r2SCAN+rVV10 predicts that InSe(0001) (R3m) covered by MoTe2(001) (P21/m) (remark: this method failed a lab check: work of separation) has a work per unit area to separate the interface into two free surfaces of 0.261 J m-2. r2SCAN+rVV10 predicts that I41/amd Sn(100) on Ibam Ba2ZnAs2(110), fit 2 (remark: this method failed a lab check: work of separation) has a work per unit area to separate the interface into two free surfaces of 0.708 J m-2.